Calculated properties

Q: What does r²SCAN give for BaCaTc2O8 (P-3m1)?
A: The shortest Tc–O bond length is 1.75 Å, the shortest Ca–O bond length is 2.32 Å and the shortest Ba–O bond length is 2.78 Å.

Task: estimate the r²SCAN result for Ga3Sb3Ti10 (P-62m, no. 189).
Answer: nearest-neighbour spacing d(Ti–Ti) 2.55 Å, shortest Ti–Ga bond length 2.65 Å and shortest Ti–Sb bond length 2.71 Å

Task: estimate the r²SCAN result for As2CaIr2 (P3_221, no. 154).
Answer: shortest Ir–As bond length 2.33 Å and shortest Ca–As bond length 3.07 Å

Task: estimate the r2SCAN+rVV10 result for Fr4P4Rb (Cm, no. 8).
Answer: nearest-neighbour spacing d(P–P) 2.18 Å, shortest Rb–P bond length 3.45 Å and shortest Fr–P bond length 3.59 Å

Task: estimate the r²SCAN result for CsRh5Se8 (C2/m, no. 12).
Answer: shortest Rh–Se bond length 2.44 Å and shortest Cs–Se bond length 3.57 Å

Q: What does r²SCAN give for Fr2O3Pb (Cmcm, no. 63)?
A: The shortest Pb–O bond length is 2.05 Å and the shortest Fr–O bond length is 3.09 Å.

Q: What does r2SCAN+rVV10 give for MgPtTe2 (Immm, no. 71)?
A: The shortest Pt–Te bond length is 2.67 Å and the shortest Mg–Te bond length is 2.87 Å.

Task: estimate the r²SCAN result for PPt3Sr4 (Pmm2, no. 25).
Answer: shortest Pt–P bond length 2.40 Å, nearest-neighbour spacing d(Pt–Pt) 2.76 Å, shortest Sr–Pt bond length 3.00 Å and shortest Sr–P bond length 3.03 Å